Simulation summary

4H-SiC in P63mc, In on Si's site, on the hexagonal site of Si, net spin 1 μB at charge 0 and 0 μB at charge -1 / r2SCAN (remark: from an extrapolated curve; such barriers missed their lab check, and real ones can be far lower) / classical capture barrier from the configuration-coordinate curves (hole capture at charge -1) 0.02 eV
InGaZnO4 in P2/m, interstitial Ga, with its cations ordered, net spin 1 μB at charge +2 and 0 μB at charge +1, in a metastable form at charge +1 / HSE06 (remark: one charge is never the lowest (negative U); the same atoms are lower as another defect; from an extrapolated curve; such barriers missed their lab check, and real ones can be far lower) / classical capture barrier from the configuration-coordinate curves (electron capture at charge +2) 0.05 eV / Marcus capture barrier (electron capture at charge +2) 0.06 eV / Marcus capture barrier (hole capture at charge +1) 1.32 eV
m-HfO2, Mn atom occupying a Hf lattice site, net spin 3 μB at charge 0 and 4 μB at charge -1 / HSE06 (remark: the host also self-traps holes; such barriers missed their lab check, and real ones can be far lower) / classical capture barrier from the configuration-coordinate curves (hole capture at charge -1) 0.14 eV / Marcus capture barrier (hole capture at charge -1) 0.08 eV
wurtzite AlN, N antisite on the Al site, net spin 1 μB at charge -1 and 2 μB at charge -2 / HISS (remark: the carrier changes its orbital on the way; one vibration describes it poorly; from an extrapolated curve; such barriers missed their lab check, and real ones can be far lower) / classical capture barrier from the configuration-coordinate curves (electron capture at charge -1) 0.29 eV / classical capture barrier from the configuration-coordinate curves (hole capture at charge -2) 2.30 eV